Simulation summary

| formula | symmetry | theory | lattice constant a [Å] | unit-cell parameter b [Å] | lattice constant c [Å] | crystal density [g cm⁻³] | average distance from each atom to its closest neighbor [Å] | β angle of the conventional unit cell [degrees] |
|---|---|---|---|---|---|---|---|---|
| ScSbS3 | P21/m | r²SCAN+D3(BJ) | 6.798 | 3.742 | 9.068 | 3.784 | 2.545 | 90.51 |